Simulation summary

With r²SCAN with HSE06 band edges + a polaron self-interaction correction, we obtain for Li on Al's site in Al7BN8 (Cm) (an ordered alloy, on the 4b site with 4 N neighbours at a mean 1.90 Å, in the growth that favours it most, with chemical potentials relative to the elements of -0.66 eV for Li and -2.23 eV for Al) (remark: a lower state may be missing; the host itself is unstable; the chemical potentials are unsure; not checked against measurements) a defect formation energy ΔHD,q (q = -1, EF = EV) of 4.99 eV. With DFT-r2SCAN, we obtain for the H_i–H_i complex in zinc-blende indium phosphide (F-43m) (charge 0, D2d symmetry, atom: one of the defect's two H, with 1 H as neighbours) a largest eigenvalue of the on-site force-constant matrix (all other atoms held fixed) of 32.7 eV/Å², an on-site IFC (intermediate axis, other atoms fixed) of 1.55 eV/Å², a minimum principal value of the onsite force-constant tensor Φii (all other atoms clamped) of 0.33 eV/Å² and an EZP(H) − EZP(D) in the harmonic approximation of 56 meV. With PBEsol on HSE06 geometries, we obtain for the Li_i–Mg_Si complex in α-quartz silica (charge +1, spin 1, about C2 symmetry, nucleus: Si with 4 O at 1.60 to 1.63 Å, 3.69 Å from the atom with the most spin, mean of 2 alike) (remark: the ground state is unsure) a site spin magnetisation (Voronoi-cell integration) of 0.000 electrons. With HSE06 on r²SCAN geometries, we obtain for an extra Sc atom in hydrogenated amorphous silicon nitride (SiN:H) with 20% H (charge +2, Fermi level at mid-gap, mean over cells' lowest sites) (remark: not checked against measurements; the glass is a bond-switching model; the guest binds to a flaw of the glass in some cells) a solution energy relative to a free scandium atom of -3.89 eV. With DFT-r2SCAN, we obtain for a Zn atom (bonded to 4 O; 3.67 Å from the defect) at an O vacancy holding one H (charge -1; as H on metal; the missing O was bonded to 3 In; nearest metals In at 1.9 Å, In at 2.2 Å, In at 2.2 Å, Zn at 3.5 Å and Zn at 3.5 Å) in In-Ga-Zn oxide (amorphous, 3:1:2 metal atomic ratio) (remark: not checked against measurements; a learned potential made the glass; it may ionize in a larger cell; metals trap two of the electrons, and in HSE06 such forms are almost never as stable as charge +1; includes a lasting rearrangement of the glass; without the cell's charged background, about 0.2 eV higher per unit of positive charge; with the core hole its sign may differ) an initial-state zinc 1s core-electron binding energy minus its mean value in the film without defects of 0.19 eV and a change in the atom's initial-state Zn 1s binding energy on introducing the defect of 0.08 eV. With r²SCAN+rVV10//rev-vdW-DF2, we obtain for breakdown of CHCO already adsorbed on rhodium (100) into CH* and CO* (remark: the same calculation in rev-vdW-DF2 missed its lab check) an Ea from the adsorbed reactant of 0.27 eV. With HISS, we obtain for an O vacancy with added 2 H near the interface of Hf0.5Zr0.5O2/SiO2 on Si(001) (0.1 Angstrom into the amorphous Hf0.5Zr0.5O2 layer from interface 2, the first SiO2–Hf0.5Zr0.5O2 interface) (remark: one site in one model; shallow levels aren't counted; includes a wider rearrangement of the stack) a charge state of lowest formation energy with EF at the silicon valence band edge of 2 e and a charge state of lowest formation energy at the Si conduction band minimum of 0.00 e. With PBEsol on r²SCAN geometries, we obtain for the Hf_Ir defect in iridium oxide (IrO2) (P42/mnm) (remark: not checked against measurements) a dissolution energy of Hf with elemental bulk Hf and Ir as reference states of -6.85 eV. Calculations on the product complex (PC) for the ligand exchange WH2F4(g) + AlH3(g) → WH3F3(g) + AlH2F(g) (S = 0) with ωB97M-V//ωB97X-D3(BJ) (remark: not checked against measurements) yield a relative enthalpy ΔH at 298 K (isolated reactants taken as zero) of -277.7 kJ/mol. Calculations on As on N's site next to Mn on Ga's site in wurtzite GaN (P63mc) (charge +2, spin 1, about C3v symmetry, nucleus: N with 1 Mn at 1.81 Å and 3 Ga at 2.01 to 2.03 Å, 1.81 Å from the atom with the most spin, mean of 3 alike) with DD-PBE0 on HSE06 geometries yield an a_iso(¹⁴N) of -3.54 MHz, a ¹⁴N dipolar HFCC A_dip (A∥ = A_iso + 2A_dip) of -2.17 MHz, a ¹⁴N nuclear quadrupole coupling constant of 0.65 MHz and a site spin magnetisation (Voronoi-cell integration) of -0.061 electrons. Calculations on a free-standing 0.96 nm diameter [100] nanowire of trimolybdenum silicide (Mo3Si) (Pm-3n) (24 atoms/cell, cell formula Mo18Si6) with DFT-r2SCAN yield a fractional coordination loss 1 − ⟨Z⟩/Z_bulk of the ideal cut (neighbors within 3.28 Å) of 29 % and an undercoordinated atom fraction (as cut, before relaxation) of 79 %. With r²SCAN-D4//ωB97X-D3(BJ), we obtain for an intermediate formed when Ru(CH3)2Cl2 undergoes gas-phase ligand exchange with Al(CH3)3 to yield Ru(CH3)3Cl and Al(CH3)2Cl (S = 1, with both the original and the newly formed bonds) (remark: not checked against measurements) a relative enthalpy ΔH at 298 K (isolated reactants taken as zero) of -91.1 kJ/mol.